Computed values

Zr$_2$CoGa$_2$ (space group #12) by DFT-r2SCAN -> elastic constant C$_{11}$ 225 GPa, elastic constant C$_{12}$ 86.3 GPa, elastic constant C$_{13}$ 62.3 GPa, elastic constant C$_{22}$ 176 GPa, elastic constant C$_{23}$ 119 GPa, elastic constant C$_{33}$ 192 GPa
AgGa$_8$ (space group #139) by DFT-r2SCAN -> plasma frequency 8.91 eV, v$_F$,rms 12.7 ×10⁵ m/s, product of resistivity and mean free path 8.35 ×10⁻¹⁶ Ω m², smallest intraband plasma frequency 8.68 eV, maximum Drude plasma frequency 9.35 eV, product of resistivity and electron mean free path along the most favourable axis 7.67 ×10⁻¹⁶ Ω m²
K$_2$NiCr$_2$Se$_6$ (space group #12) by DFT-r2SCAN -> conduction-band effective mass 3.50 m_0
LaRuIn (space group #12) by DFT-r2SCAN -> elastic constant C$_{46}$ 7.3 GPa
Ba4Ir2O9 (space group P-3m1) by DFT-r2SCAN -> volume scaling exponent of the magnetic moment 0.03, inverse volume compressibility 88.8 GPa
BiSc$_2$SbO$_8$ (space group #65) by DFT-r2SCAN -> elastic constant C$_{11}$ 433 GPa, elastic constant C$_{12}$ 11.5 GPa, elastic constant C$_{13}$ 139 GPa, elastic constant C$_{22}$ 314 GPa, elastic constant C$_{23}$ 112 GPa, elastic constant C$_{33}$ 379 GPa
AuNb$_2$Se$_4$ (space group #156) by r2SCAN+rVV10 -> Au 5d orbital occupancy per atom 9.7, occupied Au 5d band centre relative to E$_F$ -3.83 eV, Nb 4d orbital occupancy per atom 4.2, occupied Nb 4d band centre relative to E$_F$ -2.65 eV, Se 4p orbital occupancy per atom 4.3, occupied Se 4p band centre relative to E$_F$ -3.47 eV
KAg3Po2 (space group C2/m) by r2SCAN+rVV10 -> mean K Bader volume 23.1 Å³, mean Ag Bader volume 21.0 Å³, mean Po Bader volume 42.6 Å³